Computed values

gaseous CF3CHFCHF2, name: 1,1,1,2,3,3-hexafluoropropane
functional: ωB97X-D3(BJ)
least positive Hirshfeld charge on one F atom: -0.09 e
most positive Hirshfeld charge on one F atom: -0.07 e
least positive Hirshfeld charge on one CH group: 0.07 e
most positive Hirshfeld charge on one CH group: 0.18 e
Hirshfeld charge on the C atom that bears no H: 0.20 e

dried a-SiO2 substrate with strained Si exposed at the surface and free OH at 1.4 groups/nm², reaction SiH4 → SiH3* + H*, 1.45 nm² cell, gas at 10 Pa
functional: transition-state theory on rev-vdW-DF2//r²SCAN+rVV10
remark: this method missed its lab check on sticking probabilities; one patch of a glass that a learned potential made; the product can fall back, so it assumes a further step that takes 1 s; the slab has a lower form; with estimated vibrations
log10 of the net rate per site in s⁻¹, ignoring competing reactions (150 °C): -0.8
log10 of the net rate per site in s⁻¹, ignoring competing reactions (250 °C): -0.4
log10 of the net rate per site in s⁻¹, ignoring competing reactions (350 °C): -1.6
log10 of the net rate per site in s⁻¹, ignoring competing reactions (450 °C): -2.9